Calculated properties

Crystal, Symmetry, Method, Remark, Energy of mixing from Rb2Ga2SiGe and Rb2Al2SiGe in the P-6m2 structure [meV/atom]
GaAlRb2SiGe, "Cm, No. 8", r2SCAN-L, doubtful: it includes the strain energy of another functional's geometry, 1.617